Calculated properties

| compound | case | theory | remark | C 1s BE (vs. E_vac of the adsorbate-free surface, one-point calibration to experiment) [eV] |
|---|---|---|---|---|
| SiO2 (amorphous, 4.1 surface OH per nm²) | C atom (in C8H20HfO4; bonded to 2 H, O and C; C-O 1.45 Å, C-C 1.51 Å) of reacted Hf(OEt)4 (split into C6H15HfO3 (on O) and C2H5O (on Si)), coverage 0.34 per nm² | HSE06 ΔSCF on r2SCAN+rVV10 geometries | its lab check passed, but had no case like this; one small patch, and a learned potential made the glass; the surface is metastable, as it has a lower form; other products may be lower | 292.28 |